Within r2SCAN+rVV10, a surface O atom (bonded to H and Zn, and to Ga of the adsorbate; 0.5 Å above the adsorbate-free surface's top heavy atom) beside the adsorbed product of the step O-GaMe2* + H2O → O-GaMe(OH)* + CH4 (earlier: GaMe3 binds at O-H and loses Me as CH4) on hydroxylated (0001) slab of wurtzite ZnO (bridging OH: 5.6 nm⁻²) (coverage 0.92 × 10¹⁴ cm⁻²) (remark: the slab has an unscreened polarization field; the product may have lower forms) is found to have a d(O–H) of 0.96 angstrom, a d(O–Zn) of 2.01 angstrom and a surface–adsorbate O–Ga bond length of 1.95 angstrom.
Substitutional F on the P site (F<sub>P</sub>) in ordered Ga<sub>0.25</sub>Al<sub>0.75</sub>P (P-43m, No. 215) (chemically ordered alloy) was studied in HSE06, where its d<sub>NN</sub>(F–Al) at q = +2 equals 1.90 angstrom, its magnitude of the F displacement from its lattice site for defect charge +2 equals 0.83 angstrom, its d<sub>NN</sub>(F–Al) at q = 0 equals 1.86 angstrom and its magnitude of the F displacement from its lattice site for defect charge 0 equals 1.24 angstrom.
Substitutional Fe on the Ga site (Fe<sub>Ga</sub>) in CuAu-I ordered In<sub>0.5</sub>Ga<sub>0.5</sub>As (ordered alloy, lowest-energy configuration for each charge state) was studied in r2SCAN (remark: not checked against measurements), where its relaxation volume (charge state -1, electron reservoir at the VBM) equals -2.1 Å^3, its relaxation volume ΔV<sub>rel</sub> of the -1 charge state, Fermi energy at the conduction band edge equals -17.5 Å^3, its ∂E^f/∂ε<sub>biax</sub>, (001) plane, tensile ε > 0, q = -1, E<sub>F</sub> = VBM equals 20 meV/% and its strain derivative of the defect formation energy, dE_f/dε, for uniaxial tensile stress along [100] (tetragonal cell axes), q = -1, E<sub>F</sub> at the VBM equals 10 meV/%.
Within rev-vdW-DF2, the reaction Cu(hfac)(vtms)(g) + 5/2 H2(g) + 4 O2(g) → Cu(s) + vtms(g) + 5 CO2(g) + 6 HF(g) (hfac: hexafluoroacetylacetonate, vtms: vinyltrimethylsilane, SiC5H12) (remark: this method missed its lab check, putting depositions too far uphill) is found to have a reaction energy without zero-point or thermal corrections of -19.27 eV, a Δ<sub>r</sub>G at 200 °C, p<sub>i</sub> = 1 bar for every gas of -22.37 eV, a Δ<sub>r</sub>G at 300 °C, p<sub>i</sub> = 1 bar for every gas of -23.07 eV and a Δ<sub>r</sub>G at 400 °C, p<sub>i</sub> = 1 bar for every gas of -23.77 eV.
Within r2SCAN+rVV10, a single Co adatom on one pseudomorphic layer of Ru grown on Ta(110) (remark: not checked against measurements; it's partly embedded in the top layer; functionals disagree on its spin; the slab's magnetism may be an artefact; the clean slab's structure differs between functionals; the added element's arrangement is assumed) is found to have an activation barrier for atomic exchange between the adatom and the surface layer of 0.582 eV.
An O atom (bonded to 1 In, 1 Ga and 1 Zn at 1.95 to 2.15 Å) in amorphous indium gallium zinc oxide with an atomic ratio of In:Ga:Zn = 3:2:1 (quenched structure 4, no defects) was studied in r2SCAN with semicore states (remark: such values missed their lab check; a learned potential made the glass), where its oxygen-17 quadrupolar coupling C_Q equals 3.45 MHz.
the gas-phase dissociative ionization e⁻ + YEt2(OH) → YEt(OH) + C2H5⁺ + 2 e⁻ was studied in B2GP-PLYP-D3(BJ)//ωB97X-D3(BJ) (remark: not checked against measurements), where its thermochemical onset at 0 K equals 10.71 eV.
Within RPBE//rev-vdW-DF2, SiH<sub>3</sub>SiH<sub>2</sub> on (CH<sub>3</sub>)<sub>3</sub>CN-precovered (2.4 nm⁻²) Si-terminated tetragonal MoSi<sub>2</sub>(112) (surface cell area 1.65 nm²) (remark: the same calculation in rev-vdW-DF2 missed its lab check on clean surfaces) is found to have a ΔE<sub>f</sub> [SiH<sub>4</sub>(g)/H<sub>2</sub>(g) reference] of 0.63 eV.
Within RPBE ΔSCF on r2SCAN+rVV10 geometries, an O atom (in C5H13O2Si; bonded to C and Si, and to W of the surface; one of 2 alike) of reacted Si(nPr)(OMe)3 (split into C5H13O2Si (on W) and CH3O (on W)) on clean W(110) surface (coverage 0.67 × 10¹⁴ cm⁻²) (remark: not checked against measurements; other products may be lower) is found to have a core-level O 1s binding-energy shift (relative to O bonded to C and Si in gaseous Si(nPr)(OMe)3, after adding the adsorbate-free surface's work function) of -0.57 eV.
cyclo[CCHCHCH(O)CHCH]* + O* → cyclo[CCCHCH(O)CHCH]* + OH* on Ir(100) was studied in RPBE//rev-vdW-DF2 (remark: not checked against measurements), where its reaction energy for separately adsorbed reactants and products equals -0.15 eV.
A Ga atom (bonded to 4 O; 3.34 Å from the defect) at an O vacancy (charge +2; the missing O was bonded to 2 In and 1 Ga; nearest metals In at 1.4 Å, In at 2.5 Å, Zn at 2.9 Å, Ga at 3.0 Å and Zn at 3.3 Å) in amorphous indium gallium zinc oxide with an atomic ratio of In:Ga:Zn = 5:1:3 was studied in HSE06 on r2SCAN geometries (remark: such values missed their lab check; a learned potential made the glass; includes a lasting rearrangement of the glass; the sign means little, as η is near 1), where its ⁷¹Ga quadrupole coupling C_Q (eQV_zz/h) equals -18.0 MHz.
The O–O complex (O<sub>N</sub>–O<sub>N</sub>) in wurtzite AlN (charge -2, C1 symmetry, local vibrational mode: the only one, mainly a stretch of Al-O) was studied in HSE06 at r2SCAN's lattice (remark: may lie within the host's longitudinal optical band), where its wave number within the harmonic approximation equals 945 1/cm.
Intact adsorbed (3-dimethylaminopropyl)dimethylindium on am-InGaZnO<sub>4</sub> with a surface OH concentration of 6.9 per nm² (coverage 0.86 × 10¹⁴ cm⁻²) was studied in r2SCAN on r2SCAN+rVV10 geometries (remark: one small patch, and a learned potential made the glass; the surface is metastable, as it has a lower form; partly dissociated, with a bond stretched by over 18%; a bond of the surface opens), where its ΔE<sub>vac</sub> (adsorbate-covered minus adsorbate-free surface) equals 0.04 eV.
Within TASK on r2SCAN+rVV10 geometries, a short-circuited TiN(111)/HfO<sub>2</sub>(001)/TiN(111) capacitor with a polar Pca2_1 film and Ti-terminated electrodes (8 cation planes thick, rock-salt TiN strained to fit the film, abrupt single-domain model, polarization counted from cubic fluorite, with 1/2 O added for each outermost cation at its top interface) (remark: not checked against measurements) is found to have a difference in electron barrier height averaged over both contacts (upward minus downward polarisation) of -0.23 eV.
O interstitial defect in the vicinity of the orthorhombic Hf<sub>0.5</sub>Zr<sub>0.5</sub>O<sub>2</sub>(100)/a-SiO<sub>2</sub> interface (0.4 Å into the orthorhombic Hf0.5Zr0.5O2 from interface 1, bonded to 1 Hf + 2 O at charge +2, bonded to 1 Hf + 1 Si + 1 Zr at charge -2, Fermi level at the VBM of orthorhombic Hf0.5Zr0.5O2, against O2 molecules) was studied in HISS (remark: one site in one model; not checked against measurements), where its formation energy of the defect with charge q = +2 equals -2.62 eV.
S on Si's site near the interface of SiO2 on Si(001) (model 3) (3.7 angstroms inside the silicon from interface 1) was studied in HISS (remark: one site in one model; one charge is only metastable; the same calculation in HSE06 missed its lab check), where its Fermi energy relative to the Si VBM at which charge states +2 and +1 are equally stable equals -0.02 eV.
Within G0W0@ωB97X-D3(BJ)//ωB97X-D3(BJ), gaseous WF5(NHMe) (name: pentafluoro(methylamido)tungsten) (remark: not checked against measurements) is found to have a binding energy of occupied level 1, counted from the highest, with levels of like energy grouped of 11.1 eV, a binding energy of occupied level 2, counted from the highest, with levels of like energy grouped of 13.7 eV, a binding energy of occupied level 3, counted from the highest, with levels of like energy grouped of 14.2 eV, a binding energy of occupied level 4, counted from the highest, with levels of like energy grouped of 14.6 eV, a binding energy of occupied level 5, counted from the highest, with levels of like energy grouped of 15.0 eV and a binding energy of occupied level 6, counted from the highest, with levels of like energy grouped of 15.2 eV.
Within r2SCAN, an In atom (bonded to 6 O; 3.64 Å from the defect) at an O vacancy holding one H (charge +1; as H on metal; the missing O was bonded to 3 In; nearest metals In at 2.1 Å, In at 2.2 Å, In at 2.3 Å, In at 3.1 Å and In at 3.2 Å) in a-In<sub>2</sub>O<sub>3</sub> (remark: such values missed their lab check, which had only other elements; a learned potential made the glass; the sign means little, as η is near 1) is found to have a ¹¹⁵In nuclear quadrupole coupling constant (C_Q) of -281 MHz and a quadrupolar asymmetry parameter η<sub>Q</sub> of 0.97.
the gas-phase dissociative electron attachment e⁻ + Y(vinyl)3 → Y(vinyl)2 + C2H3⁻ was studied in CCSD(T)//ωB97X-D3(BJ) (remark: not checked against measurements), where its thermochemical onset at 0 K equals 2.88 eV.
A Si atom (bonded to 2 H and 2 N, and to 4 Mo of the surface) of intact adsorbed SiH2(NHtBu)2 on bare Mo(110) (coverage 0.65 per nm²) was studied in r2SCAN on r2SCAN+rVV10 geometries (remark: at best metastable, as a reacted form is lower), where its net Bader charge of the silicon atom in the ground state equals 2.03 e, its q<sub>Bader</sub>(Si) with the core hole (hole charge included) equals 1.25 e and its adsorbate Bader electron gain in the core-hole state (overstates charge transfer) equals 0.94.
Within r2SCAN, Pd<sub>2</sub>Si (palladium silicide) (P-62m, No. 189) (Fe<sub>2</sub>P structure, under uniaxial tensile stress along [10-10]) (remark: past the first instability in r2SCAN) is found to have an E<sub>strain</sub> at tensile strain ε = 35% of 254.4 meV/atom, an E<sub>strain</sub> at tensile strain ε = 37.5% of 277.1 meV/atom, an E<sub>strain</sub> at tensile strain ε = 40% of 300.3 meV/atom, an E<sub>strain</sub> at tensile strain ε = 42.5% of 324.0 meV/atom, an E<sub>strain</sub> at tensile strain ε = 45% of 348.4 meV/atom and an E<sub>strain</sub> at tensile strain ε = 47.5% of 373.5 meV/atom.
gaseous YCl3(NCMe) (name: (acetonitrile)trichloroyttrium) was studied in ωB97M-V//ωB97X-D3(BJ), where its proportion of N 2p character in the extra electron's orbital at the rearranged anion geometry equals 39 %, its proportion of C 2p character in the extra electron's orbital at the rearranged anion geometry equals 28 %, its proportion of C 2s character in the extra electron's orbital at the rearranged anion geometry equals 8 %, its proportion of Y 4d character in the extra electron's orbital at the rearranged anion geometry equals 8 %, its fraction of the rearranged anion's excess-electron orbital lying outside the occupied free-atom shells equals 9 % and its root-mean-square radius of the orbital occupied by the excess electron in the rearranged anion equals 1.8 angstrom.
An In atom (with a share of the trapped electrons; neighbours O at 2.15, 2.18, 2.24, 2.27 and 2.30 Å; nearest metal In at 2.86 Å; 3.89 Å from the defect) at interstitial H (charge -1; as a hydroxyl; nearest metals Zn at 2.4 Å, In at 2.6 Å, In at 2.7 Å, In at 3.0 Å and In at 3.3 Å) in amorphous In-Ga-Zn oxide (In:Ga:Zn = 4:1:1) was studied in LAK on r2SCAN geometries (remark: such values missed their lab check, which had only other elements; a learned potential made the glass; metals trap two of the electrons, and in HSE06 such forms are almost never as stable as charge +1; includes a lasting rearrangement of the glass; the sign means little, as η is near 1), where its ¹¹⁵In nuclear quadrupole coupling constant (C_Q) equals 71 MHz and its quadrupolar asymmetry parameter η<sub>Q</sub> equals 0.97.
the gas-phase silylation Ni(dmap)2 + Si2H6 → Ni(SiH3)(dmap) + SiH3OCH(CH2N(CH3)2)(CH3) (dmap: 1-dimethylamino-2-propoxide) was studied in ωB97X-D3(BJ) (remark: spin-contaminated), where its ΔS‡(298 K, 1 bar) relative to separated reactants on the singlet surface equals -189.8 J/(mol K) and its ZPVE term in the enthalpy barrier for the singlet channel with respect to infinitely separated reactants equals 9.5 kJ/mol.
Within detailed balance with unit sticking on optB88-vdW//rev-vdW-DF2, cyclic CH(CH<sub>3</sub>)CH<sub>2</sub>CH<sub>2</sub>CH<sub>2</sub>CH<sub>2</sub> adsorbed on the Si-terminated HfSi(210) surface (lattice parameters b < c < a) (remark: the same calculation in rev-vdW-DF2 missed its lab check on binding energies) is found to have a lg(k<sub>des</sub>/s⁻¹) at T = 200 °C of 9.0, a lg(k<sub>des</sub>/s⁻¹) at T = 300 °C of 10.3 and a lg(k<sub>des</sub>/s⁻¹) at T = 400 °C of 11.2.
Within r2SCAN+rVV10, 6-layer WS<sub>2</sub> in the AbA CaC AbA BcB CaC AbA stacking sequence (site letters run upward through the stack, cations lowercase and anions uppercase) is found to have a lattice const. (fixed to the 1L value) of 3.173 angstrom, a dipole potential step (upper vacuum relative to lower vacuum) of -165.2 mV and an out-of-plane 2D polarization (positive upward) of -1.463 pC/m.
An O atom (bonded to 4 In; 3.59 Å from the defect) at an O vacancy holding two H (charge +2; as one H on metal and a hydroxyl; the missing O was bonded to 2 In and 1 Zn; nearest metals Zn at 1.9 Å, In at 2.3 Å, In at 2.5 Å, Zn at 2.7 Å and In at 3.4 Å) in amorphous In-Zn mixed oxide with a molar In-to-Zn ratio of 5:1 was studied in r2SCAN (remark: such values missed their lab check; a learned potential made the glass), where its oxygen-17 quadrupolar coupling C_Q equals 3.52 MHz and its quadrupolar asymmetry parameter η<sub>Q</sub> equals 0.67.
Within LDA, polar orthorhombic (Pca21) Hf<sub>0.5</sub>Zr<sub>0.5</sub>O<sub>2</sub> with La on 12.5% of the cation sites and compensating vacancies on 3.12% of the O sites ((001) layer under equibiaxial strain of +2%, one Hf<sub>14</sub>Zr<sub>14</sub>La<sub>4</sub>O<sub>62</sub> special quasi-random cell, domain-wall-free switching through Pbcm with oxygen displaced across the cation layers) (remark: not checked against measurements; the polar phase is strongly distorted; includes an atom's hop to another site) is found to have a ferroelectric switching barrier of 165.8 meV per formula unit, an energy of the switched state referenced to the as-built state, dopants staying on the same sites of 48.4 meV per formula unit and a switched charge density along c divided by two (P<sub>s</sub>) of 76.7 μC/cm².
An O atom (bonded to 2 In and 2 Zn; 3.07 Å from the defect) at an O vacancy holding one H (charge +1; as H on metal; the missing O was bonded to 3 In and 1 Zn; nearest metals In at 2.0 Å, Zn at 2.0 Å, In at 2.3 Å, In at 2.4 Å and Ga at 3.2 Å) in amorphous indium gallium zinc oxide with an atomic ratio of In:Ga:Zn = 2:1:1 was studied in r2SCAN (remark: such values missed their lab check; a learned potential made the glass), where its oxygen-17 quadrupolar coupling C_Q equals 2.46 MHz and its quadrupolar asymmetry parameter η<sub>Q</sub> equals 0.79.
the rupture by the aqueous OH⁻ anion of the silicon-silicon bond in the Si(OSiH<sub>3</sub>)(SiH<sub>3</sub>)<sub>2</sub>-SiH<sub>3</sub> cluster used to model silicon covered by its native oxide (3 additional explicit H₂O, etchant at 1 mol L⁻¹, associative reaction path) was studied in ωB97M-V/SMD//B3LYP-D4 (remark: this method missed its lab check), where its E<sub>elec</sub> of the Si–Si cleavage transition state TS2 relative to the sum of the isolated reactant energies equals -45.3 kJ/mol.
NH<sub>2</sub>O⁻-induced Si–Si cleavage of SiH<sub>2</sub>F-SiH<sub>3</sub> in water (cluster model for Si) (3 additional explicit H₂O, etchant at 1 mol L⁻¹, associative reaction path) was studied in ωB97M-V/SMD//B3LYP-D4 (remark: this method missed its lab check), where its electronic energy of the fourth saddle point (hydrogen transfer) measured from the separated-reactant limit equals -57.6 kJ/mol and its electronic energy of the product complex relative to the isolated reactants equals -206.0 kJ/mol.
a Si vacancy near the a-SiO<sub>2</sub>/a-InGaZnO<sub>4</sub> heterojunction (in the amorphous SiO<sub>2</sub>, 1.8 Å away from interface 1) was studied in HISS (remark: one site in one model; includes a wider rearrangement of the stack; an unsure charge correction; the same calculation in HSE06 missed its lab check), where its E<sub>t</sub> − E<sub>v</sub> (0/-2), a-InGaZnO<sub>4</sub> equals 2.28 eV and its E<sub>t</sub> − E<sub>v</sub> (-2/-4), a-InGaZnO<sub>4</sub> equals 2.91 eV.